Simulation summary

sapphire (Al₂O₃), nitrogen–nitrogen defect pair (NO–NO), charge +1, spin 1/2, about C1 symmetry, nucleus: Al with 5 O at 1.84 to 1.98 Å and 1 N at 2.00 Å, 2.83 Å from the atom with the most spin by r2SCAN on HSE06 geometries (remark: the isotropic part lacks core polarization) => isotropic component of the aluminum-27 hyperfine interaction 66.8 MHz, ²⁷Al anisotropic hyperfine constant b (A∥ = a + 2b) 6.54 MHz
SiO₂ (amorphous, ordinary density, from bond switching), reaction Si-O + H2O → Si-OH + H-O of one molecule with one Si-O bond, at one 1.64 Å bond picked for a low product, with the attacked Si bonded to 4 O, and the leaving O to 2 Si at an angle of 143° to the bond, with the molecule beside it, before it reacts by r2SCAN+rVV10 (remark: the glass is a bond-switching model) => internuclear distance r between the attacked silicon and the leaving oxygen 1.65 Å, Si(attacked)–O(molecule) distance 2.73 Å, O(molecule)–H(transferred) distance 0.97 Å, distance of the transferred hydrogen atom from the leaving oxygen atom 2.91 Å
the reaction CH3CH2CH* → CH3CH2C* + H* on Co/Si-terminated CoSi(100) by harmonic transition-state theory on rev-vdW-DF2 (remark: this method missed its lab check on barriers) => log₁₀ of the forward rate constant kf (s⁻¹) at 200 °C 7.4, log₁₀ of the forward rate constant kf (s⁻¹) at 300 °C 8.5, log₁₀ of the forward rate constant kf (s⁻¹) at 400 °C 9.2, log10 of the reverse rate constant in s⁻¹ at 300 °C, per site at unit coverages 9.8
the gas-phase ligand exchange NbF5 + Si2H6 → NbHF4 + SiH3SiH2F by ωB97X-D3(BJ) => d(Nb-F) for the reacting bond of reactant 1 1.87 Å, Mayer bond index for the Nb-F bond that reacts in the first reactant 0.93, atomic charge of Nb in the first reactant from Hirshfeld population analysis 1.16 e, reacting Si-H bond distance in reactant 2 1.49 Å, MBO of the reacting Si–H bond in reactant 2 0.95, Hirshfeld partial charge on Si at the reaction site of the second reactant 0.2 e
thermal ALD of PtSi on Si-terminated PtSi(011) (axes b < a < c) from PtF6, then Si2H6, doses: 10 Pa for 2 s then 100 Pa for 10 s, with 5 s purges by a mean-field microkinetic model on RPBE//rev-vdW-DF2 (worse than guessing on published processes) (remark: this model missed its lab check; some by-products' volatility is assumed; saturation is unsure, as dense layers rebuild the surface; self-limited growth, off the film's composition; not yet steady) => net Pt gain per ALD cycle at a substrate temperature of 100 °C 0.16 atoms/nm², net Si gain per ALD cycle at a substrate temperature of 100 °C 0.00 atoms/nm², net Pt gain per ALD cycle at a substrate temperature of 300 °C 0.78 atoms/nm², net Si gain per ALD cycle at a substrate temperature of 300 °C 0.32 atoms/nm²
atomic Cl adsorbed on Si-terminated TaSi2(10-12) by rev-vdW-DF2 (remark: this method missed its lab check on binding energies) => ΔG_ads (harmonic approximation, 200 °C, 10 Pa) -2.61 eV, ΔG_ads (harmonic approximation, 300 °C, 10 Pa) -2.40 eV, ΔG_ads (harmonic approximation, 400 °C, 10 Pa) -2.19 eV
monoclinic O₂Zr [No. 14], nitrogen dopant on an oxygen site (NO), 3-fold O site, q = -1, 1e20 cm⁻³ defects, no phonon-carrier scattering, relaxation time approximation at 300 K by PBEsol (partly with r2SCAN force constants) + T-matrix and Boltzmann transport (remark: the same calculation in r2SCAN missed its lab check on dopants that give free carriers; the defect's scattering is probably a little low; the host's anharmonic force constants fit less well than usual) => cut-off frequency below which phonon modes account for 50% of the lattice heat conduction 2.8 THz, phonon mean free path Λ corresponding to a normalized cumulative thermal conductivity of 50% 27 nm
clean (0001) facet of Ru, H2O adsorbed on a full inhibitor layer of butylphosphonic acid (bound by BuPO3H2 → PC4H10O3* + ½ H2; 5.7 per nm²), supercell area 1.57 nm², p_gas = 10 Pa by transition-state theory on r2SCAN+rVV10 (remark: this method missed its lab check on layers' densities and losses; includes a rearrangement of the surface) => log10 of the equilibrium fractional coverage by the intact molecule at 250 °C, ignoring reactions -7.7
bare GaN(101̄0) surface, surface Ga atom (bonded to 3 N, and to O of the adsorbate; 0.1 Å above the adsorbate-free surface's top heavy atom) beside reacted MeOH (split into CH3O (on Ga) and H (on N)), surface coverage 1.01 nm⁻² by HSE06 ΔSCF on r2SCAN+rVV10 geometries (remark: its lab check passed, but had no case like this; its calibration, in a metal, may not carry over; other products may be lower) => Ga 2p3/2 BE (vs. E_vac of the adsorbate-free surface, one-point calibration to experiment) 1121.69 eV
fluorosilicate glass (SiOF) with 7 atomic percent fluorine (model composition Si₃₆F₈O₆₈), one Kr atom, most stable site in a single supercell, center 3.3 Å from the nearest unperturbed host atom, shortest guest–host distance d(Kr–F) = 3.32 Å by r2SCAN on r2SCAN+rVV10 geometries (remark: not checked against measurements; the glass is a bond-switching model) => binding energy of the dissolved species in the host (free gas as zero, negative if bound) -0.08 eV
a-InGaZnO₄ model prepared by cooling at 270 K/ps, O atom (neighbours Ga at 1.83 Å (which has 4 O), Zn at 1.96 Å (4 O), In at 2.13 Å (6 O)), sample 1, generated by quenching, no defect introduced, smeared by 1 eV, energy axis anchored to the peak position measured for ZnO by r2SCAN with half a core hole (remark: such values missed their lab check; a learned potential made the glass) => O K-edge XANES peak energy (peak 5 of 5) 546.0 eV
amorphous MoO₃ with 4.1 OH/nm² (model of the native oxide on Mo), reaction O-H* + MoO2Cl2 → O-MoO2Cl* + HCl at a full inhibitor layer of (dimethylamino)trimethylsilane (bound by SiMe3(NMe2) + H* → SiC3H9* + C2H7N; 2.7 per nm²), less one molecule per cell,, cell footprint 1.46 nm² by rev-vdW-DF2//r2SCAN+rVV10 (remark: not checked against measurements; from a constrained structure, not a true saddle; one patch of a glass that a learned potential made) => saddle-point energy relative to the isolated reactants -0.03 eV, transition-state energy relative to the adsorbed state 0.72 eV, ETS(inhibited) − ETS(uninhibited), each at its best site -0.19 eV
AlRh [No. 221], unsupported Ø 1.33 nm nanowire with [111] axial orientation, made, longitudinal transport at 300 K, one 54-atom Al₂₇Rh₂₇ unit per period by PBEsol on rescaled r2SCAN geometries (remark: not checked against measurements) => G_ball 5.73 G₀, ballistic conductance per unit area 0.322 ×10¹⁵ S/m², ballistic conductance per area normalized to the bulk value 0.750, electrical conductivity normalized to the bulk value for the same constant relaxation time 0.239
monoclinic HfO₂ [No. 14], iridium dopant on a hafnium site (IrHf), charge -3, atom: O with 2 Hf at 1.98 to 2.10 Å and 1 Ir at 2.01 Å, 2.0 Å from the defect by r2SCAN => QTAIM atomic charge of O in the ground state -1.18 e, Bader charge difference Δq of O (defective minus pristine crystal) 0.11 e
polar orthorhombic (space group No. 29) HfO₂ with Sc on 6.25% of cation sites, compensating V_O on 1.56% and uncompensated V_O on 1.56% of O sites, fully relaxed (zero stress), one Hf₃₀Sc₂O₆₂ SQS realization, single ferroelectric domain, Voigt axes 1 ∥ long lattice vector and 3 ∥ P counted from fluorite by HSE06 (remark: not checked against measurements) => piezoelectric strain constant d33 -1.7 pm/V, piezoelectric strain constant d31 -3.2 pm/V, piezoelectric strain constant d32 -1.4 pm/V, piezoelectric strain constant d15 -3.0 pm/V, piezoelectric strain constant d24 6.1 pm/V, effective piezoelectric coefficient d33,f of a clamped film along c -3.02 pm/V
otherwise H-covered Si(110), reaction Si2Cl6(g) → Si2Cl5* + Cl* (dissociative adsorption) at two bonded surface atoms (bare Si and bare Si), 1.25 nm² cell by transition-state theory on HSE06-D3(BJ)//r2SCAN+rVV10 with a ωB97M-V cluster correction (remark: r2SCAN+rVV10 missed its lab check on barriers) => log10 of the rate constant (s⁻¹) for reaction from the adsorbed state at 800 °C 10.3, log10 of the rate constant (s⁻¹) for reaction from the adsorbed state at 1000 °C 10.6
cyclo[CCCH2CHCCCHCH2] adsorbed on Rh(211) by rev-vdW-DF2 (remark: this method missed its lab check) => reaction energy of formation from gaseous CH₄ and gaseous H₂ 7.54 eV
polar orthorhombic ZrO₂ (space group 29) with cation-site Sr at 3.12% and compensating O vacancies on 1.56% of the O sublattice, film orientation (001), -1% biaxial strain, Zr₃₁SrO₆₃ simulation cell, one quasi-random structure by r2SCAN (remark: not checked against measurements) => lattice parameter a 5.244 Å, lattice parameter b 5.027 Å, c-axis lattice parameter 5.153 Å
BaO₃Ti [No. 99], tetragonal perovskite structure, in tension along [110], other stresses relaxed by r2SCAN (remark: this method missed its lab check; in r2SCAN the structure is unstable, or nearly so, even before it's strained; another distortion may set in much earlier; earlier instabilities weren't tested) => theoretical tensile strength, taken at the first true-stress peak 51.5 GPa
c-Ge (Fd-3m) at a substitutional Bi doping level of 2.0×10²⁰ cm⁻³ (atomic fraction 0.463%), periodically doped with neutral impurities, r2SCAN cell parameters from before doping, excluding SOC, CB edge read at the L point by TASK on r2SCAN geometries (remark: not checked against measurements) => doping-induced valence band edge shift (aligned at the host cores) -0.014 eV, Bloch spectral weight of the VB edge 100 %, bismuth character of the valence band edge 0.6 %, dopant-induced CB edge shift (host-core reference) -0.037 eV, spectral weight retained by the conduction band edge 98 %, Bi contribution to the conduction band minimum 1.3 %
uncovered (111) face of copper, O atom (in CO; bonded to C) of the adsorbed product of the step Mo(CO)6 → Mo(CO)5* + CO*, surface coverage 1.14 nm⁻² by PBEsol ΔSCF on r2SCAN+rVV10 geometries (remark: its lab check passed, but had no case like this; the product may have lower forms) => O 1s XPS peak position on a Fermi-referenced binding-energy scale calibrated with one measured line 531.42 eV
O vacancy near the interface of a SiO₂ layer on the polar faces of GaN, 0.7 Å into the amorphous SiO2 from interface 1, the Ga face, (0001), of GaN against SiO2, total charge +2, reaction: H in the O vacancy + H on a nearby anion → the vacancy + H2 by HSE06 + transition-state theory with a kT/h prefactor (remark: one path at one site in one model; not checked against measurements) => decadic logarithm of the ZPVE-corrected rate constant of the reverse reaction in s⁻¹ at 125 °C 0.4, decadic logarithm of the ZPVE-corrected rate constant of the reverse reaction in s⁻¹ at 400 °C 5.7
amorphous Si₂N₂O surface terminated with 1.7 NH₂, 3.4 OH and 3.4 NH groups per nm², reaction N-H* + Si3H8 → N-SiH2(SiH3)* + SiH4, cell footprint 1.18 nm² by ωB97M-V//r2SCAN+rVV10 (remark: not checked against measurements; its edge-sharing tetrahedra may be unusually reactive; one patch of a glass that a learned potential made; the slab has a lower form) => energy of the adsorbed products relative to the separated reactants -0.91 eV, reaction energy including product desorption, relative to the separated reactants -0.60 eV, energy of desorption of the volatile product 0.31 eV
Au [No. 225], shear displacement of 1/2[110] across the (001) slip plane by LDA on r2SCAN geometries (remark: not checked against measurements) => γus (normal relaxation only) 363 mJ/m²